When Pb_Al (site 1 of 5) in ordered W0.5Mo0.5Al5 (space group P312, trigonal) (10% Pb-doped) is calculated with GGA-PBE, the lattice constant a is 5.043 Å, the unit cell dimension c is 9.027 Å, the doped-site bond distance d_avg, averaged over the 12 nearest neighbours is 2.923 Å and the ΔV_atom/V_atom is 7.042 %.

When Cu5Zn2 (space group R-3m, rhombohedral) is calculated with GGA-PBE, the lattice constant a is 2.623 Å and the unit cell dimension c is 44.39 Å.

We ran GGA-PBE on sulfur (S) (space group P3121, trigonal) and found that its lattice constant a is 5.137 Å and its unit cell dimension c is 4.407 Å.

When Mn_Ni in MgNi2O4 (space group I41/a, tetragonal) (12.5% Mn-doped) is calculated with GGA-PBEsol, the lattice constant a is 5.806 Å, the unit cell dimension c is 8.215 Å, the doped-site bond distance d_avg, averaged over the 6 nearest neighbours is 1.901 Å and the ΔV_atom/V_atom is 0.550 %.

We ran GGA-PBEsol on Hf substituting for Y in M'-YTaO4 (space group P2/c) (1 in 4) and found that its lattice constant a is 5.056 Å, its cell length b is 5.349 Å, its unit cell dimension c is 5.244 Å, its doped-site bond distance d_avg, averaged over the 8 nearest neighbours is 2.198 Å and its ΔV_atom/V_atom is -3.076 %.

When L11 PtCu is calculated with GGA-PBE, the lattice constant a is 2.738 Å and the unit cell dimension c is 12.88 Å. Measurements on it find a = 2.7, c = 12.9 Å (L1_1 (rhombohedral, ordered)).

When ceria (CeO2) (space group Fm-3m) is calculated with GGA-PBE, the lattice constant a is 5.464 Å. In experiments on it, a = 5.412 Å (fluorite, powder).

We ran GGA-PBE on BaAl2TiO6 (space group R-3, rhombohedral) and found that its lattice constant a is 5.029 Å and its unit cell dimension c is 19.00 Å.

When a 2D sheet of Nb2CS2 is calculated with r²SCAN, the lattice constant a is 3.289 Å and the geometric thickness (center to center of the outermost atoms) is 5.612 Å.

When gamma-gallium selenide (space group R3m, rhombohedral) is calculated with r2SCAN+D3(BJ), the lattice constant a is 3.754 Å and the unit cell dimension c is 24.04 Å. Experimentally, GaSe (R3m) has a = 3.755, c = 23.91 Å (γ (3R)).

We ran GGA-PBE on Si2GeN4 (space group P21/m) and found that its lattice constant a is 7.788 Å, its cell length b is 2.983 Å and its unit cell dimension c is 7.819 Å.

We ran rVV10 on ordered WSe0.25Te1.75 (space group Cm, monoclinic) and found that its lattice constant a is 29.01 Å, its cell length b is 3.565 Å, its unit cell dimension c is 6.173 Å and its conventional unit cell angle β is 102.3 deg.

We ran GGA-PBEsol on ordered Sn0.5Ge0.25Si0.25 (space group Cm, monoclinic) and found that its lattice constant a is 5.993 Å, its cell length b is 5.496 Å, its unit cell dimension c is 5.984 Å, its calculated density is 6.425 g/cm^3, its mean nearest-neighbor separation is 2.645 Å and its conventional unit cell angle β is 117.5 deg.

When Zn_Cu (site 1 of 2) in Cu3SbSe4 (space group I-42m, tetragonal) (1-in-12 replacement) is calculated with GGA-PBEsol, the lattice constant a is 5.653 Å, the unit cell dimension c is 11.24 Å, the doped-site bond distance d_avg, averaged over the 4 nearest neighbours is 2.455 Å and the ΔV_atom/V_atom is 1.113 %.

When P_Se (site 2 of 3) in BiSb3Se3Te3 (space group Cm, monoclinic) (1-in-9 replacement) is calculated with PBE+D3(BJ), the lattice constant a is 7.184 Å, the cell length b is 4.135 Å, the unit cell dimension c is 19.47 Å, the doped-site bond distance d_avg, averaged over the 3 nearest neighbours is 2.673 Å and the ΔV_atom/V_atom is -1.694 %.

When Cl_O in disilicon dinitride oxide (Si2N2O) (space group Cmc21, orthorhombic) (1-in-6 replacement) is calculated with DFT-LDA, the lattice constant a is 9.217 Å, the cell length b is 5.496 Å, the unit cell dimension c is 4.840 Å, the doped-site bond distance d_avg, averaged over the 2 nearest neighbours is 2.205 Å and the ΔV_atom/V_atom is 3.651 %.